r²SCAN run on hexagonal AsRuZr finished: volume = 16 Å3/atom